DFT results

Within DFT (r2SCAN), tetragonal ordered Mg₀.₅Cd₀.₅S (I4̄2d, tetragonal) is found to have a powder d_eff of 5.62 pm/V, a max. d_SHG (all polarizations parallel) of 7.67 pm/V and a Miller's delta of 0.131 pm/V.

Within DFT (r2SCAN), ZnIn2Te4 (I-42m) is found to have a powder d_eff of 82.9 pm/V, a max. d_SHG (all polarizations parallel) of 113 pm/V and a Miller's delta of 0.177 pm/V.

Within DFT (r2SCAN), wurtzite aluminum phosphide is found to have a powder d_eff of 8.13 pm/V, a max. d_SHG (all polarizations parallel) of 15.9 pm/V and a Miller's delta of 0.031 pm/V.

Cu3MoO3F3 (R3) was studied in DFT (r2SCAN), where its powder d_eff equals 48.3 pm/V, its max. d_SHG (all polarizations parallel) equals 63.1 pm/V and its Miller's delta equals 0.084 pm/V.